DFT results

When thermal Ir ALD on Ir(111) with (EtCp)Ir(CHD) as the precursor and CH3OH as the co-reactant (doses: 10 Pa for 2 s then 100 Pa for 10 s, with 5 s purges, chd: 1,3-cyclohexadiene) is calculated with a mean-field microkinetic model on optB88-vdW//rev-vdW-DF2 (worse than guessing on published processes) (remark: this model missed its lab check; the model has no sink for the precursor's carbon, so any that stays limits growth; no growth of Ir, with solid C favoured; that may be false, as this functional puts deposition too far uphill), the net areal density of Ir atoms added per cycle at 200 °C is 0.00 atoms/nm², the net areal density of Ir atoms added per cycle at 300 °C is 0.00 atoms/nm² and the net areal density of Ir atoms added per cycle at 400 °C is 0.00 atoms/nm².